Computed values

Compound, Symmetry, System, Method, Result
Hf3Zr3GaBi2, P-62m, (11-20) plane strained biaxially by +1.5%, GGA-PBEsol, density of electronic states g(E) within roughly 0.2 eV on either side of the Fermi level 0.379 states/eV per atom; E(ε) − E(0) 5.517 meV/atom; mean in-plane stress (negative in compression) 2.717 GPa
V5InC2, Immm, -, r2SCAN+rVV10, density of electronic states g(E) within roughly 0.2 eV on either side of the Fermi level 0.544 states/eV per atom
CsMg2Cu2As3, Pmmm, -, r²SCAN, density of electronic states g(E) within roughly 0.2 eV on either side of the Fermi level 0.476 states/eV per atom
ScNi6Bi, P4/mmm, -, BEEF-vdW, density of electronic states g(E) within roughly 0.2 eV on either side of the Fermi level 0.580 states/eV per atom